[PBEsol on HSE06 geometries] bixbyite In2O3 (space group No. 206), N-Ga pair (NO–GaIn), charge +2, spin 1/2, on the In site with 6 O at a mean 2.19 Å, about C1 symmetry, nucleus: In with 6 O at 2.10 to 2.26 Å, 3.15 Å from the atom with the most spin (remark: the isotropic part lacks core polarization): isotropic ¹¹⁵In hyperfine coupling a = 62.7 MHz, axial ¹¹⁵In hyperfine coupling b (A∥ = a + 2b) = 5.74 MHz
[DD-PBE0 on HSE06 geometries] ZB InP, substitutional Ga impurity at the P site (GaP), charge -1, spin 1/2, about C1 symmetry, nucleus: In with 1 Ga at 2.52 Å and 3 P at 2.58 to 2.59 Å, 2.52 Å from the atom with the most spin (remark: the isotropic part lacks core polarization): isotropic ¹¹⁵In hyperfine coupling a = -117 MHz, axial ¹¹⁵In hyperfine coupling b (A∥ = a + 2b) = -0.79 MHz